Calculations on interstitial H in a non-crystalline In-Ga-Zn mixed oxide (In:Ga:Zn = 1:4:1 by moles of metal) (174-atom model no. 8) with HISS + transition-state theory with r2SCAN prefactors (remark: a learned potential made the glass; the activation energy is too high, to judge by measurements) yield a log10 D (cm²/s) at 100 °C, EF at the CBM, with trapping in charge state -1 of -23.6, a log10 D (cm²/s) at 200 °C, EF at the CBM, with trapping in charge state -1 of -18.7 and a log10 D (cm²/s) at 300 °C, EF at the CBM, with trapping in charge state -1 of -15.5.
Calculations on interstitial hydrogen in amorphous tin zinc oxide (Sn:Zn = 1:1) (155-atom model no. 2) with HSE06 (relaxed in HSE06) + transition-state theory with r2SCAN prefactors (remark: a learned potential made the glass; the activation energy is too high, to judge by measurements on In-Ga-Zn oxides) yield a common logarithm of the defect's diffusion coefficient in cm² s⁻¹, charge state +1, 100 °C of -17.2, a common logarithm of the defect's diffusion coefficient in cm² s⁻¹, charge state +1, 200 °C of -14.0, a common logarithm of the defect's diffusion coefficient in cm² s⁻¹, charge state +1, 300 °C of -11.9 and a common logarithm of the defect's diffusion coefficient in cm² s⁻¹, charge state +1, 400 °C of -10.5.